According to r²SCAN, PaNaK₂O₄ in P2/m, no. 10 has an electron effective mass me* along the b direction of 3.0 m_e and a conduction-band effective mass at 9° from the c axis of 8.9 m_e. According to r2SCAN+rVV10, CeSrCs₂Se₄ in P2/m, no. 10 has an electron effective mass me* along the b direction of 9.9 m_e. According to r2SCAN+U+rVV10, FePbBrCl₄ in P1̄, no. 2 has a me* at 2° from b of 37 m_e. At the r2SCAN+U level, Fe5Ti3O12 in P1 shows an electron effective mass along an axis tilted 23 degrees from [11̄0] of 21 m_e and an electron effective mass along an axis tilted 5 degrees from [110] of 37 m_e. At the r2SCAN+rVV10 level, Ag₃Sm₂CsTe₅ in Cmcm, no. 63 shows an electron effective mass me* along the a direction of 0.24 m_e, an electron effective mass along [001] of 1.3 m_e and an electron effective mass me* along the b direction of 1.5 m_e. According to r2SCAN+rVV10, PmLiTe₂ in R3̄m, no. 166 has an in-plane electron effective mass m*ab of 0.36 m_e and an electron effective mass along [001] of 0.44 m_e. At the r²SCAN level, Sn₃Fe₂ZnCu₆S₁₂ in I4̄, no. 82 shows an in-plane electron effective mass m*ab of 0.48 m_e and an electron effective mass along [001] of 0.24 m_e. At the r²SCAN level, K₂ThAs₂O₈ in P2₁/c, no. 14 shows an electron effective mass me* along the b direction of 0.53 m_e, a conduction-band effective mass at 9° from the c axis of 0.56 m_e and a CB effective mass me* at 9° from the a* direction of 0.63 m_e. At the r2SCAN+U level, La2NiRuO6 in R-3 shows an in-plane electron effective mass m*ab of 2.1 m_e and an electron effective mass along [001] of 1.8 m_e. According to r2SCAN+rVV10, Mg₂Ba₂As₂O in P6₃/mmc, no. 194 has an in-plane electron effective mass m*ab of 0.29 m_e and an electron effective mass along [001] of 0.73 m_e. According to r2SCAN+rVV10, Dy3TmS6 in R-3 has an in-plane electron effective mass m*ab of 2.6 m_e and an electron effective mass along [001] of 0.99 m_e. At the r2SCAN+rVV10 level, C₂₀H₁₄Br₂O₂ in P1̄, no. 2 shows an electron effective mass along an axis tilted 11 degrees from [11̄1̄] of 4.7 m_e, an electron effective mass along an axis tilted 20 degrees from [111̄] of 9.4 m_e and an electron effective mass along an axis tilted 27 degrees from [101] of 30 m_e. According to r2SCAN+rVV10, Sr₄GeS₅ in I4, no. 79 has an in-plane electron effective mass m*ab of 0.38 m_e and an electron effective mass along [001] of 0.78 m_e. According to r²SCAN, Rb3Ca2H4F3 in Immm has an electron effective mass me* along the a direction of 0.69 m_e and an electron effective mass me* along the b direction of 0.73 m_e. According to r2SCAN+rVV10, HgLiCsTe₂ in I4̄m2, no. 119 has an in-plane electron effective mass m*ab of 0.18 m_e and an electron effective mass along [001] of 0.15 m_e. At the r²SCAN level, Sc₄Sr₃O₉ in R3, no. 146 shows an in-plane electron effective mass m*ab of 2.0 m_e and an electron effective mass along [001] of 1.5 m_e.